Simulation summary

When Sr$_2$BiInS$_5$ (Cmc2$_1$, #36) is calculated with DFT (PBEsol), the mean electron mass is 0.27 electron masses.
When MgTaCu2 (Pmmm) is calculated with PET-MAD-S 1.6 (machine-learned potential), the lowest optical phonon at the zone centre (negative if imaginary) is 129.6 cm⁻¹.
We ran DFT-LDA on CuCdAlS3 (Cm) (remark: doubtful: it includes the strain energy of another functional's geometry) and found that its energy of formation is -0.8 eV per atom.
We ran DFT (PBEsol) on KSeO$_2$H (P2$_1$/m, #11) and found that its bulk modulus is 19 GPa.
We ran r2SCAN meta-GGA on Zr$_3$Rh$_6$Fe$_2$Co (C2/m, #12) (remark: not the ground state) and found that its net moment is 0.8 μB per atom.
We ran DFT (PBEsol) on rhombohedral Ni$_3$C (-1.2% biaxial strain in the (0001) plane) and found that its density of states within about 0.2 eV of the Fermi level is 0.657 states/eV per atom, its energy relative to the unstrained cell is 2.674 meV/atom and its mean in-plane stress, positive in tension is -3.822 GPa.
When AgCuIn$_2$Te$_4$ (I$\bar{4}$2m, #121) (+2% biaxial strain in the (001) plane) is calculated with PET-OMat-S (machine-learned potential), the lowest optical phonon at the zone centre (negative if imaginary) is 37.54 cm⁻¹.
When MgTi$_2$C (R$\bar{3}$m, #166) is calculated with PET-OMAD-S (machine-learned potential) (remark: without LO-TO splitting), the top optical phonon is 679 cm⁻¹.